Task: estimate the LDA+U result for Ba2SrMn2O8 (space group R-3m, rhombohedral) (remark: doubtful: it includes the strain energy of another functional's geometry).
Answer: energy of mixing from Ba3Mn2O8 and Sr3Mn2O8 in the R-3m structure 17.83 meV/atom

Task: estimate the GGA-PBEsol result for BaSr2Mn2O8 (space group R3m, rhombohedral) (remark: doubtful: the cell and its end members may not have kept one structure).
Answer: energy of mixing from Ba3Mn2O8 and Sr3Mn2O8 in the R-3m structure 15.06 meV/atom